First-principles data

| Compound | Case | Method | Remark | ¹⁷O quadrupolar coupling constant C_Q [MHz] |
|---|---|---|---|---|
| amorphous InGaZnO4 cooled from the melt at 270 K/ps | O atom (bonded to 1 In and 3 Zn at 1.93 to 2.16 Å), defect-free quenched configuration #1 | r2SCAN with semicore states | such values missed their lab check; a learned potential made the glass | -1.07 |